Calculated properties

RPBE//r2SCAN+rVV10 gives the etch reaction InF3(s) + 3 CH4(g) → In(CH3)3(g) + 3 HF(g) of bulk solid InF3 (space group R-3c) (remark: only r2SCAN+rVV10 has a lab check's verdict) an overall reaction energy per atom removed of 4.58 eV.
RPBE//rev-vdW-DF2 gives CH2C(CH2)NC(CH3)NCCH2* → CH3C(N)NC(CH2)CH2* + CH2C* on Ni-terminated δ-Ni2Si(100) (lattice parameters b < a < c) an activation barrier from the adsorbed reactant of 1.24 eV.
r2SCAN+rVV10 predicts that a C atom (bonded to 3 H and C; one of 3 alike) of intact adsorbed GaEt3 on Ir(111) slab with a p(2×2) array of O adatoms in threefold fcc positions (¼ monolayer) (adsorption density 0.98 nm⁻²) (remark: at best metastable, as a reacted form is lower) has a shortest bond length C-H of 1.09 Å, a longest bond length C-H of 1.14 Å, a bond length C-C of 1.51 Å and a height above the adsorbate-free surface's top heavy atom of 1.8 Å.
HSE06-D3(BJ)//r2SCAN+rVV10 gives the reaction SiH2Cl* → SiHCl* + H* (decomposition of an adsorbed fragment; the group's H moves to a surface Si atom that is three or more bonds from its site, and its Si atom bonds to a surface Ge atom that is two bonds from its site) at the two atoms of one dimer (Si-SiH2Cl and Si-Cl) on otherwise clean silicon(001)-2×1 with one germanium atom in the nearest like top site not bonded to the site (2.36 nm² surface cell) (remark: not checked against measurements; a bare dimer is flat rather than buckled in some state) a reaction energy of -0.39 eV and a reaction energy (to the product, at the best site found) of -0.90 eV.
PBE0-D3(BJ)//ωB97X-D3(BJ) gives the gas-phase dissociation InMe(OSiMe3) → InMe + OSiMe3 (remark: not checked against measurements) a bond dissociation energy at 0 K of 2.60 eV.
ωB97X-D3(BJ) predicts that the ligand-exchange pathway from RhH(CO)4 + SiH2Cl2 to RhCl(CO)4 + SiH3Cl in the gas phase has an activation entropy at 298 K and 1 bar (from separated reactants, singlet path) of -158.3 J/(mol K) and a zero-point contribution to the activation enthalpy (from separated reactants, singlet path) of 2.9 kJ/mol.
PBEsol ΔSCF on r2SCAN+rVV10 geometries gives a surface Al atom (bonded to 8 Al, and to O of the adsorbate; 0.1 Å above the adsorbate-free surface's top heavy atom; one of 2 alike) beside reacted MoO2Cl2 (split into ClMo (on Al), 2 × O (on Al) and Cl (on Al)) on bare Al(111) (coverage 0.91 per nm²) (remark: its lab check passed, but had no case like this; other products may be lower) a core-level Al 2p3/2 binding energy (from the Fermi level, calibrated to one measured line) of 73.20 eV and a core-level Al 2p3/2 binding-energy shift (relative to the substrate's own line) of 0.55 eV.
HSE06 hybrid DFT predicts that an O interstitial defect in 4H-SiC (space group P63mc, no. 186) (4H polytype, charge -1, spin 1/2, about Cs symmetry, nucleus: O with 1 C at 1.41 Å and 2 Si at 1.63 to 2.01 Å, part of the defect, 1.63 Å from the atom with the most spin) (remark: this charge is never the stable one; probably depends on the cell's size) has an isotropic ¹⁷O hyperfine coupling a of -41.5 MHz, an axial ¹⁷O hyperfine coupling b (A∥ = a + 2b) of -0.36 MHz, a quadrupole coupling eQVzz/h of ¹⁷O of -8.75 MHz, a field-gradient asymmetry η of 0.46, a net spin on the atom (in its Voronoi cell) of 0.010 electrons and a net s spin on the atom (in its PAW sphere) of 0.004 electrons.